DFT results

compound; system; functional; remark; result
bare (0001) surface of α-Al2O3; ordered monolayer of the thiol C11H24S (R-SH → RS* + H*, R = undecyl, H* on a surface anion), molecules packed at 3.41 per nm², 2 to a cell; rev-vdW-DF2; -; "number of gauche bonds in the tails 0 per cell; mean number of bonds to the surface 1 per molecule; mean bond length from the molecule's S to the surface's Al 2.22 Å"
clean molybdenum (110) surface; ordered monolayer of the carboxylic acid C13H26O2 (R-COOH → RCOO* + ½ H2, R = dodecyl), molecules packed at 3.58 per nm², 1 to a cell; rev-vdW-DF2; a carboxylate has bent over, and binds through its carbon too; "number of gauche bonds in the tails 0 per cell; mean number of bonds to the surface 6 per molecule; mean bond length from the molecule's O to the surface's Mo 2.17 Å; mean bond length from the molecule's C to the surface's Mo 2.40 Å"
bare Cu(111); ordered monolayer of the carboxylic acid C11H5F17O2 (R-COOH → RCOO* + ½ H2, R = 1H,1H,2H,2H-perfluorodecyl), 2.6 molecules per nm², 1 per cell; rev-vdW-DF2; -; "number of gauche bonds in the tails 0 per cell; mean number of bonds to the surface 2 per molecule; mean bond length from the molecule's O to the surface's Cu 2.00 Å"
pristine anatase TiO2(101); ordered monolayer of the thiol C11H22S (R-SH → RS* + H*, R = undec-10-enyl, H* on a surface anion), molecules packed at 2.58 per nm², 1 to a cell; rev-vdW-DF2; protons moved, so the layer isn't quite the equation's product; "number of gauche bonds in the tails 0 per cell; mean number of bonds to the surface 1 per molecule; bond length from the molecule's S to the surface's Ti 2.73 Å"
clean tungsten (110) surface; ordered monolayer of the alcohol C8H18O (R-OH → RO* + ½ H2, R = octyl), molecules packed at 4.04 per nm², 2 to a cell; rev-vdW-DF2; -; "number of gauche bonds in the tails 0 per cell; mean number of bonds to the surface 3 per molecule; mean bond length from the molecule's O to the surface's W 2.22 Å"
clean ruthenium (0001) surface; ordered monolayer of the phosphonic acid C8H19O3P (R-PO(OH)2 → RPO3* + H2, R = octyl), molecules packed at 4.54 per nm², 2 to a cell; rev-vdW-DF2; -; "number of gauche bonds in the tails 0 per cell; mean number of bonds to the surface 3 per molecule; mean bond length from the molecule's O to the surface's Ru 2.04 Å"